DFT results

formula; symmetry; system; method; remark; result
PtZr₂Ge₂; C2/m, #12; (100) surface plane, 8.9 Å thin film; SOGGA; -; electronic DOS in a window of about ±0.2 eV centered on the Fermi energy 0.712 states/eV per atom
CuAuNi₂; I4̄m2, #119; -; PBEsol; -; V/N 12.3 A^3/atom
RuScSr₂O₆; R3̄, #148; neutral Sr vacancy, 30-site supercell; r2SCAN; not the ground state; "mean radial shift ⟨Δr⟩ of the defect's first neighbours (negative if inward) 0.037 Å; largest displacement of a host atom 0.128 Å"
MnHf₄; I4/m, #87; -; WC; -; electronic DOS in a window of about ±0.4 eV centered on the Fermi energy 1.050 states/eV per atom
TiHfSc₁₄; Amm2, #38; neutral Hf self-interstitial, 32-site supercell; r2SCAN+SOC; -; electronic DOS in a window of about ±0.4 eV centered on the Fermi energy 1.377 states/eV per atom
CrN; I4/m, #87; (110) surface plane, 15.9 Å thin film; SOGGA; -; electronic DOS in a window of about ±0.2 eV centered on the Fermi energy 0.893 states/eV per atom
CoRuHf₄; P4/mmm, #123; -; PBEsol; -; magnetic moment per atom 0.03 μ_B/atom
SnZnO2; P-1; (001) surface, 22.2 Å film; LDA; -; ionization energy 5.63 eV
RhTa₅; Cmmm, #65; (010) surface plane, 6.8 Å thin film; r2SCAN; -; workfunction 4.81 eV
PtTiHfS₆; P3m1, #156; -; LDA; -; "calculated max. energy gap near EF 0.294 eV; calculated electronic gap between occupied and empty levels 0.294 eV"
Au₄Si; I4̄2m, #121; (110) surface plane, 8.0 Å thin film; r2SCAN; -; γ_surf 0.89 J/m²
LiH₂N; -; Ni replacing Li in a sheet, x_Ni = 25%; HSE12s; doubtful; ionization energy 4.91 eV
Hf2MnIn; P4/mmm; -; PET-OMat-S (machine-learned potential); -; "C44 41.58 GPa; ν (Hill average) 0.342; vL (polycrystal) 3.738 km s⁻¹; transverse wave speed cT in a polycrystalline solid 1.833 km s⁻¹; elastic Debye temperature θD 230.1 K"
GaZr₃O; Cmcm, #63; (100) surface plane, 3.5 Å thin film; HSE06; -; calculated electronic band gap 0.00 eV
NiPd₃; P6₃/mmc, #194; (0001) surface plane, 6.6 Å thin film; r2SCAN; -; magnetic moment per atom 0.49 μ_B/atom
InNbHfC; P3̄m1, #164; neutral Nb self-interstitial, supercell size: 32 atoms, reference: pure elements; MACE-MPA-0 (machine-learned potential); -; energy of formation 4.43 eV
ZrTi3Te8; -; sheet; r2SCAN; -; "unit cell dimension a 7.702 Å; distance between the outermost atomic planes 3.472 Å"
WZrGe; Pnma, #62; (001) surface plane, 12.4 Å thin film; PBEsol; -; electronic DOS in a window of about ±0.2 eV centered on the Fermi energy 0.552 states/eV per atom
Ga2Al2N3P; R3m; neutral N-on-P antisite, 32-atom cell; LDA; -; electronic DOS in a window of about ±0.4 eV centered on the Fermi energy 0.060 states/eV per atom
V2S; P4/nmm; -; HISS; -; electronic DOS in a window of about ±0.4 eV centered on the Fermi energy 0.396 states/eV per atom
Cd₄SSe₃; C2/m, #12; (010) surface plane, 7.9 Å thin film; LDA; -; electron affinity χ 5.23 eV
Mg3Y; Pm-3m; neutral Y vacancy, 32-atom cell, Y-rich; vdW-DF3-opt2; doubtful: it includes the strain energy of another functional's geometry; energy of formation 1.68 eV
In₅AgY₃; P31m, #157; neutral In self-interstitial, 27-site supercell; PBEsol; -; electronic DOS in a window of about ±0.4 eV centered on the Fermi energy 0.494 states/eV per atom
Bi₂CaF₈; I4/mmm, #139; -; PBEsol; -; CBM effective mass 0.52 m0
Sb₃AsS₆; P2₁/m, #11; nanosheet, layer number N = 1; rVV10; -; calculated electronic band gap 0.92 eV
InAuMg₂; P4/mmm, #123; -; HSE06; -; electronic DOS in a window of about ±0.4 eV centered on the Fermi energy 0.309 states/eV per atom
Zn₃Cu₂Ni; P4/mmm, #123; (101) surface plane, 10.4 Å thin film; PBEsol; -; γ_surf 1.64 J/m²
Zr₃HfN₂; Amm2, #38; O replacing N (next to 1 Hf and 5 Zr), 1 out of 8; HSE06; -; electronic DOS in a window of about ±0.4 eV centered on the Fermi energy 0.340 states/eV per atom
Ge₁₃Si; R3, #146; P replacing Ge (site 5 of 5), 1 out of 52; HSE06; -; "calculated max. energy gap near EF 0.632 eV; calculated electronic gap between occupied and empty levels 0.000 eV"
Rh₂La₅Ge; Fmmm, #69; As replacing Ge, 1 out of 4; HSE06; doubtful: it includes the strain energy of another functional's geometry; ΔE_sub -1.12 eV
AuPd₅; C2/m, #12; -; HISS; -; electronic DOS in a window of about ±0.4 eV centered on the Fermi energy 1.057 states/eV per atom
Nb₂CSTe; P3m1, #156; nanosheet, layer number N = 1; HSE06+D3(BJ); doubtful: it includes the strain energy of another functional's geometry; formation energy -0.77 eV/atom